Simulation summary

| formula | space group | case | method | remark | result |
|---|---|---|---|---|---|
| ZrTi3Si4 | Pmm2 | - | r²SCAN | doubtful: it includes the strain energy of another functional's geometry | heat of formation -0.5 eV atom⁻¹ |
| PbSi3C2Ge2 | Cmm2 | - | r2SCAN+rVV10 | - | theoretical band-gap energy 0.0 eV |
| SnWO5 | Amm2 | - | GGA-PBEsol | - | crystal density 6.491 g/cm3; avg. NN distance r_NN 1.897 Å; lattice parameter along the a axis 3.809 Å; unit-cell parameter b 3.793 Å; c 13.55 Å; Sn-site bond length averaged over the 5 nearest neighbours 2.019 Å |
| Cu2NiSn | Pm | +1% uniaxial strain along [100], other dimensions held | GGA-PBE | - | DOS near E_F (about ±0.2 eV) 0.493 states/eV per atom |